{"formula": "Ir3 V2 Zn1", "sg": "P4/mmm, tetragonal", "xc": "PBEsol", "B0 [GPa]": 264}
{"formula": "Hf1 Pt1 S2 Se4 Sn1", "sg": "Cm, monoclinic", "xc": "MACE-MPA-0+D3(BJ) (machine-learned potential)", "B0 [GPa]": 39}